compound	system	theory	remark	result
hydroxylated anatase TiO2(001) surface (4.7 terminal OH/nm²)	surface Ti atom (bonded to 5 O, and to Cl of the adsorbate; 1.6 Å below the adsorbate-free surface's top heavy atom; one of 2 alike) beside intact adsorbed SiCl4, at a coverage of 0.78/nm²	r2SCAN ΔSCF on r2SCAN+rVV10 geometries	its lab check passed, but had no case like this; the real surface's full reconstruction is left out; less sure for a transition metal in a compound	ΔEB(Ti 2p3/2) relative to the substrate line -0.06 eV; initial-state contribution to the Ti 2p3/2 core-level shift relative to the substrate peak -0.11 eV; screening component of the substrate-referenced titanium 2p3/2 binding-energy shift 0.05 eV
bare TiN(100)	surface Ti atom (bonded to 5 N, and to O of the adsorbate; level with the adsorbate-free surface's top heavy atom) beside the adsorbed product of the step CoCp(CO)2 → Co(C5H5)(CO)* + CO*, coverage 0.86 per nm²	RPBE ΔSCF on r2SCAN+rVV10 geometries	its lab check passed, but had no case like this; the product may have lower forms	ΔEB(Ti 2p3/2) relative to the substrate line 0.26 eV